gaseous Fe(CO)3(thf), name: tricarbonyl(tetrahydrofuran)iron | PBE0-D3(BJ)//ωB97X-D3(BJ) (remark: not checked against measurements; a ground state's spin is unsure) | IE_ad: 6.22 eV
gaseous Mo(CO)5(thf), name: pentacarbonyl(tetrahydrofuran)molybdenum | ωB97M-V//ωB97X-D3(BJ) (remark: not checked against measurements; far from the other functionals) | IE_ad: 6.86 eV
gaseous WO2(OtBu)2, name: bis(tert-butoxo)dioxotungsten | PBE0-D3(BJ)//ωB97X-D3(BJ) (remark: not checked against measurements) | IE_ad: 9.44 eV | AEA: 0.69 eV | VDE of the anion: 1.85 eV
gaseous Cr(CO)4(PF3), name: tetracarbonyl(trifluorophosphine)chromium | r²SCAN-D4//ωB97X-D3(BJ) (remark: not checked against measurements; a ground state's spin is unsure) | IE_ad: 8.31 eV
gaseous Te(NEtMe)2, name: bis(ethylmethylamido)tellurium | ωB97M-V//ωB97X-D3(BJ) (remark: not checked against measurements; the ion is at best metastable) | IE_ad: 7.00 eV
gaseous Te(NH2)(NHtBu), name: amido(tert-butylamido)tellurium | CCSD(T)//ωB97X-D3(BJ) (remark: not checked against measurements; the ion is at best metastable) | IE_ad: 7.28 eV
gaseous GeCl3(NiPr2), name: trichloro(diisopropylamino)germane | ωB97M-V//ωB97X-D3(BJ) (remark: not checked against measurements; the ion is at best metastable) | IE_ad: 8.11 eV
gaseous Hf(NHMe)(NMe2)2, name: bis(dimethylamido)(methylamido)hafnium | ωB97M-V//ωB97X-D3(BJ) (remark: not checked against measurements) | IE_ad: 5.30 eV